Computed values

According to r²SCAN, the (110) surface of Sc3AsS3 (I4132) has an E_surf of 0.78 J/m^2.

According to r²SCAN, Mg4Ir7Ge6 (Im-3m) has a bulk modulus B0 of 178 GPa.

According to r²SCAN, Mg2CuZn3 (P63/mmc) has a mean atomic volume of 15.4 Å3/atom.

At the r²SCAN level, CrMn5N2 (Cmmm) shows a largest atomic magnetic moment of 4.01 μ_B, a saturation magnetization of 0.86 T and a spin polarization ratio at the Fermi energy (absolute value) of 3 %.

According to r²SCAN, the (512) surface plane of Al13Zr5Ge2 (Immm) has a work function Φ of 4.06 eV.

At the r²SCAN level, MgCaS2 (Pmma) shows a shear modulus of 46 GPa and a modulus of elasticity of 112 GPa.

According to PBEsol, Au4Cu20La11Ba2Cs (R-3m) has a surface energy γ of the lowest-energy face in its most stable termination of 0.12 J/m^2 and a work function Φ for the most stable facet and termination of 1.93 eV.

At the r²SCAN level, ZrIn2N2 (P-3m1) shows a computed band gap of 0.87 eV.

At the r²SCAN level, spinel Al2ZnSe4 shows a formation energy of -0.95 eV/atom.

According to HSE06, Ba12Sr4Ca7GeMo8O48 (Cm) has a calculated density of 5.54 g/cm3 and a signed distance to the hull of all other phases (positive above) of 40 meV per atom.

According to r²SCAN, Ti3Sr4GeO12 (P4/m) has a calculated density of 5.39 g/cm3, a signed distance to the hull of all other phases (positive above) of 6 meV per atom and a cohesive energy of 6.17 eV/atom.

According to r²SCAN, LiKF2 (Cmcm) has a calculated density of 2.57 g/cm3 and a cohesive energy of 4.08 eV/atom.

According to r²SCAN, WLiSbO6 (P-421m) has a bulk modulus B0 of 121 GPa.

According to HSE06, GdNaI4 (P2/c) has a computed band gap of 3.89 eV.

At the r²SCAN level, BPH (P3m1) shows a formation energy of -0.32 eV/atom.

According to HSE06, Ag4In4TeO32S7 (Cm) has a mean atomic volume of 14.9 Å3/atom.